Simulation summary

SiH2(NHtBu)2 adsorbed on bare AlN(10-10) (coverage 0.59 per nm², intact) was studied in r²SCAN+rVV10 (remark: partly dissociated, with a bond stretched by over 18%), where its shortest N-Al bond length between adsorbate and surface equals 1.90 Å, its shortest Si-N bond length between adsorbate and surface equals 1.75 Å, its maximum adsorption-induced Si–N bond length change equals 0.452 Å, its maximum adsorption-induced C–N bond length change equals 0.052 Å and its maximum adsorption-induced Si–H bond length change equals -0.017 Å. fluorinated α-Al2O3(1-102), with 8.2 terminal F and 8.2 bridging F per nm² was studied in r²SCAN ΔSCF on r²SCAN+rVV10 geometries (remark: its lab check passed, but had no case like this; the surface is metastable, as it has a lower form), where its interior O 1s XPS peak position (ca. 6 Å deep) on a vacuum-referenced binding-energy scale calibrated with one measured line equals 541.15 eV.